{"formula": "Ce3Rb4S8", "sg": "R-3m, No. 166", "xc": "r2SCAN+rVV10 shifted to the HSE06 gap", "refractive index at 589 nm (across c)": 2.78, "refractive index at 589 nm (along c)": 2.26}
{"formula": "Ti2CaO5", "sg": "Pbam, No. 55", "xc": "r2SCAN shifted to the HSE06 gap", "refractive index at 589 nm (along a)": 2.09, "refractive index at 589 nm (along b)": 2.28, "refractive index at 589 nm (along c)": 2.18}
{"formula": "C4H4KN3O5", "sg": "P21/c, No. 14", "xc": "r2SCAN+rVV10 shifted to the HSE06 gap", "refractive index at 589 nm (at 22° from c)": 1.45, "refractive index at 589 nm (along b)": 1.78, "refractive index at 589 nm (at 27° from a)": 1.79}
{"formula": "C18H16O6", "sg": "P-1, No. 2", "xc": "r2SCAN+rVV10 shifted to the HSE06 gap", "refractive index at 589 nm (at 45° from a)": 1.52, "refractive index at 589 nm (at 16° from b)": 2.21, "refractive index at 589 nm (at 44° from c)": 2.29}